{"compound": "cubic Ir₈MgSc₄Lu₃", "space_group": "Pm3̄m", "method": "DFT-r2SCAN", "lowest principal value of ρe-ph at 300 K from the r2SCAN functional [micro-ohm cm]": 2.68, "r2SCAN electrical resistivity anisotropy ratio (max/min)": 1.00, "r2SCAN electron-phonon resistivity at 77 K in the Ziman approximation [micro-ohm cm]": 0.46, "temperature coefficient of the phonon-limited resistivity at 300 K in r2SCAN [% per K]": 0.360, "Drude scattering time τ at 300 K [fs]": 85.7, "plasma energy ħω_p (r2SCAN) [eV]": 4.62}
{"compound": "hexagonal AlHfMgB₆", "space_group": "P6mm", "method": "DFT-r2SCAN", "lowest principal value of ρe-ph at 300 K from the r2SCAN functional [micro-ohm cm]": 5.27, "r2SCAN electrical resistivity anisotropy ratio (max/min)": 1.95, "r2SCAN electron-phonon resistivity at 77 K in the Ziman approximation [micro-ohm cm]": 0.30, "temperature coefficient of the phonon-limited resistivity at 300 K [% per K]": 0.580, "r2SCAN Drude scattering time τ at 300 K [fs]": 41.4, "plasma energy ħω_p (r2SCAN) [eV]": 4.33}
{"compound": "Dy3GaSn4", "space_group": "P-6", "method": "DFT-r2SCAN", "lowest principal value of ρe-ph at 300 K from the r2SCAN functional [micro-ohm cm]": 32.79, "r2SCAN electrical resistivity anisotropy ratio (max/min)": 1.00, "r2SCAN electron-phonon resistivity at 77 K in the Ziman approximation [micro-ohm cm]": 6.58, "temperature coefficient of the phonon-limited resistivity at 300 K in r2SCAN [% per K]": 0.346, "r2SCAN Drude scattering time τ at 300 K [fs]": 14.4, "plasma energy ħω_p (r2SCAN) [eV]": 3.22}
{"compound": "tetragonal RhLu₆N₄", "space_group": "I4/mmm", "method": "DFT-r2SCAN", "lowest principal value of ρe-ph at 300 K from the r2SCAN functional [micro-ohm cm]": 12.00, "r2SCAN electrical resistivity anisotropy ratio (max/min)": 24.61, "r2SCAN electron-phonon resistivity at 77 K in the Ziman approximation [micro-ohm cm]": 2.24, "temperature coefficient of the phonon-limited resistivity at 300 K in r2SCAN [% per K]": 0.413, "Drude scattering time τ at 300 K [fs]": 23.0, "plasma energy ħω_p (r2SCAN) [eV]": 3.47}
{"compound": "ScMg4Hf3Ir8", "space_group": "Pm-3m", "method": "DFT-r2SCAN", "lowest principal value of ρe-ph at 300 K from the r2SCAN functional [micro-ohm cm]": 5.46, "r2SCAN electrical resistivity anisotropy ratio (max/min)": 1.00, "r2SCAN electron-phonon resistivity at 77 K in the Ziman approximation [micro-ohm cm]": 0.90, "temperature coefficient of the phonon-limited resistivity at 300 K in r2SCAN [% per K]": 0.363, "Drude scattering time τ at 300 K [fs]": 39.6, "plasma energy ħω_p (r2SCAN) [eV]": 4.76}
{"compound": "LuMgZn2", "space_group": "Fm-3m", "method": "DFT-r2SCAN", "lowest principal value of ρe-ph at 300 K from the r2SCAN functional [micro-ohm cm]": 8.73, "r2SCAN electrical resistivity anisotropy ratio (max/min)": 1.00, "r2SCAN electron-phonon resistivity at 77 K in the Ziman approximation [micro-ohm cm]": 1.60, "temperature coefficient of the phonon-limited resistivity at 300 K in r2SCAN [% per K]": 0.353, "Drude scattering time τ at 300 K [fs]": 15.1, "plasma energy ħω_p (r2SCAN) [eV]": 6.10}
{"compound": "orthorhombic Li₄B₃C₅", "space_group": "Cmm2", "method": "DFT-r2SCAN", "lowest principal value of ρe-ph at 300 K from the r2SCAN functional [micro-ohm cm]": 4.87}
{"compound": "orthorhombic AlYCaGe₂", "space_group": "Pnma", "method": "DFT-r2SCAN", "lowest principal value of ρe-ph at 300 K from the r2SCAN functional [micro-ohm cm]": 29.44, "r2SCAN electrical resistivity anisotropy ratio (max/min)": 1.17, "r2SCAN electron-phonon resistivity at 77 K in the Ziman approximation [micro-ohm cm]": 4.39, "temperature coefficient of the phonon-limited resistivity at 300 K in r2SCAN [% per K]": 0.367, "r2SCAN Drude scattering time τ at 300 K [fs]": 21.5, "plasma energy ħω_p (r2SCAN) [eV]": 2.70}